First-principles data

At the r2SCAN+SOC level, a neutral Al antisite on the Pt site (4-fold site) in La2Pt3Al4Sn [P-4m2] (30-atom supercell, referenced to the pure elements) (remark: doubtful: it includes the strain energy of another functional's geometry) shows a defect formation enthalpy ΔH_f of 1.26 eV.

According to SevenNet-0 (machine-learned potential), a neutral Ga vacancy defect (site 1 of 3) in Y2RuNi3Ga4 [P-4m2] (30-atom supercell, referenced to the pure elements) has a defect formation enthalpy ΔH_f of 1.05 eV.